First-principles data

## near-interface O vacancy in a-Al2O3/β-Ga2O3(-201), 5.4 Å into the amorphous Al2O3 from interface 2, at a site bonded to 3 Al
HSE06 results
remark: one site in one model; shallow levels aren't counted; a lower structure may be missing
stable charge across the gap of β-Ga2O3: 2 e